Calculated properties

r2SCAN meta-GGA gives nitrogen replacing oxygen in InGaZnO4 (IGZO) (P2/m) (ordered cations, at the O site with nearest neighbours 2 Ga + 2 Zn (d_avg = 2.03 Å), spin moment 1 μB in the 0 charge state and 0 μB in the -1 charge state) a mass-weighted displacement ΔQ between charge states 0 and -1 of 3.06 amu^½ Å and a maximum ionic displacement between the 0 and -1 charge states of 0.18 Å.
r²SCAN+rVV10 predicts that the reaction Mo(C6H6)* + H2 → Mo(H2)* + C6H6 (with the co-reactant's H-H bond parted) on amorphous Si3N4 with 4.3 NH2 and 4.3 NH per nm², carrying the product of Mo(C6H6)2 → Mo(C6H6)* + C6H6 (A = 1.16 nm² per cell) (remark: its edge-sharing tetrahedra may be unusually reactive; one patch of a glass that a learned potential made; the precursor's own reaction is doubtful; the slab has a lower form) has a Mo-H distance of the bond formed in the reaction, in the product geometry of 1.71 Å.
r²SCAN+rVV10 predicts that a 2-atom Ir cluster on bare NiSi(010), in the setting Pnma, whose b is the shortest axis (most stable structure found, including reactions with the surface) (remark: this method missed its lab check; may include a change of the surface itself; it reacts with the surface, and a lower structure may well be missing; the thin slab distorts; the surface is metastable, as it has a lower form) has an energy per atom to break the cluster up completely into isolated adatoms on the surface of -0.07 eV, an E_f/atom, referenced to the bulk metal of -0.61 eV and an average energy per atom needed to remove all atoms of the cluster from the surface to vacuum as free atoms of 8.19 eV.
ωB97X-D3(BJ) gives gaseous Al(OH2) (name: aquaaluminium) (remark: a structure keeps a stray imaginary mode; the neutral has a lower form) a r(Al-O) of 2.220 Å.
DD-PBE0 on HSE06 geometries predicts that the complex formed by an aluminum-site vacancy and carbon replacing aluminum in sapphire (alumina) (charge 0, spin 1, about C1 symmetry, nucleus: O with 4 Al at 1.85 to 2.07 Å, 2.45 Å from the atom with the most spin) (remark: the ground state is unsure; the sign means little, as η is near 1) has an eQV_zz/h at the ¹⁷O nucleus of 0.82 MHz.
harmonic transition-state theory on optB88-vdW//rev-vdW-DF2 predicts that the reaction acac* + O* → CH3C(O)CC(CH3)O* + OH* on Ir(211) (acac: acetylacetonate) (remark: the same calculation in rev-vdW-DF2 missed its lab check on barriers; a much lower path may exist) has a log10 k_fwd (s⁻¹ per site, unit coverages) at 200 °C of -6.3, a log10 k_fwd (s⁻¹ per site, unit coverages) at 300 °C of -3.0, a log10 k_fwd (s⁻¹ per site, unit coverages) at 400 °C of -0.6 and a log10 of the site-normalized backward rate constant in s⁻¹ at unit coverages, 300 °C of -4.0.
ωB97M-V with measured sublimation enthalpies gives solid ruthenium formation via RuF5(g) + 5/6 (CH3)2NNH2(g) → Ru(s) + 5/3 HCN(g) + 5 HF(g) (remark: this method missed its lab check) an enthalpy change of the reaction at 298 K of -4.00 eV.
r2SCAN meta-GGA gives a Zn atom (neighbours O at 1.89 and 1.97 Å; H at 1.59 Å; nearest metal Ga at 3.01 Å; 1.59 Å from the defect) at interstitial H (charge -1; as H on metal; nearest metals Zn at 1.6 Å, In at 2.3 Å, In at 2.6 Å, Ga at 3.4 Å and In at 3.6 Å) in amorphous oxide with a metal composition of In:Ga:Zn = 2:2:1 (remark: not checked against measurements; a learned potential made the glass; usually not the lowest form at this charge; without the cell's charged background, about 0.2 eV higher per unit of positive charge; with the core hole its sign may differ) a ΔEB(Zn 1s, initial state) with respect to the pristine-film Zn average of 1.19 eV and an initial-state Zn 1s core-level shift (CLS) from the same atom's binding energy in the pristine structure of 0.70 eV.
r²SCAN+rVV10 predicts that the reaction [C2F3O2]* + Mo(CO)6 → [C2F3O2]Mo(CO)5* + CO at a full inhibitor layer of CF3COOH (bound by CF3COOH + OH* → C2O2F3* + H2O; 3.4 per nm²) on amorphous SiO2 with 4.1 OH per nm² (1.45 nm² cell) (remark: an unconfirmed saddle; one patch of a glass that a learned potential made; the slab has a lower form) has a length of the reacting Mo–O bond in the transition-state structure of 2.64 Å and a length of the reacting Mo–C bond in the transition-state structure of 3.08 Å.
DD-RSH-CAM predicts that aluminum replacing zirconium in HfZrO4 (HZO) (Cmmm) has a nearest-neighbor Al-O distance (charge state -1) of 1.98 Å and a distance of the Al atom from the lattice site, charge -1 of 0.02 Å.
a collision-limit estimate on PBE0-D3(BJ) gives the gas-phase reaction GeH3(NMe2) → GeH3 + NMe2 (remark: not checked against measurements) a common logarithm of an upper bound on the high-pressure-limit rate constant in s⁻¹ at 200 °C of -12.3, a common logarithm of an upper bound on the high-pressure-limit rate constant in s⁻¹ at 300 °C of -7.0 and a common logarithm of an upper bound on the high-pressure-limit rate constant in s⁻¹ at 400 °C of -3.2.
r2SCAN meta-GGA gives an O atom (bonded to 1 Ga and 3 Zn; 3.97 Å from the defect) at an O vacancy (charge +2; the missing O was bonded to 4 Zn; nearest metals Zn at 2.2 Å, Zn at 2.6 Å, Zn at 3.0 Å, Ga at 3.1 Å and Zn at 3.2 Å) in amorphous gallium zinc oxide with an atomic Ga:Zn ratio of 1:2 (remark: not checked against measurements; a learned potential made the glass; without the cell's charged background, about 0.2 eV higher per unit of positive charge; with the core hole its sign may differ) a ΔEB(O 1s, initial state) with respect to the pristine-film O average of -0.24 eV and an initial-state O 1s core-level shift (CLS) from the same atom's binding energy in the pristine structure of 0.08 eV.
ωB97M-V//ωB97X-D3(BJ) predicts that the gas-phase dissociative ionization e⁻ + Hnacnac → CH3NHCCHC(CH3)NCH3⁺ + CH3 + 2 e⁻ (parent molecule: N,N'-dimethyl-2,4-pentanediimine (enamine)) has a thermochemical threshold at 0 K of 10.08 eV.
r²SCAN + Landauer transport gives the Σ13 (320)[001] symmetric tilt grain boundary in bcc Mo (remark: this method missed its lab check) a specific resistance of 0.676 fΩ m², a mean electron reflection probability of 44.6 % and a Landauer–Büttiker conductance per unit area of 0.6593 ×10¹⁵ S/m².
ωB97X-D3(BJ) predicts that gaseous GeHCl2⁻ (singlet, anion of: dichlorogermyl radical) has a r(Ge-H) of 1.602 Å, a r(Ge-Cl) (center to ligand) of 2.316 Å, a Cl-Ge-Cl bond angle of 99 degrees, a smallest ∠(Cl–Ge–H) of 92 degrees and a largest Cl–Ge–H bond angle of 93 degrees.
LAK on r²SCAN geometries gives a Zn atom (bonded to 5 O; 3.73 Å from the defect) at an O vacancy (charge 0; the missing O was bonded to 1 Ga and 2 Zn; nearest metals Ga at 1.6 Å, Zn at 1.7 Å, Zn at 2.4 Å, Zn at 2.8 Å and Zn at 2.8 Å) in amorphous gallium zinc oxide with an atomic Ga:Zn ratio of 1:5 (remark: such values missed their lab check; a learned potential made the glass) a zinc-67 quadrupolar coupling C_Q of 19.4 MHz.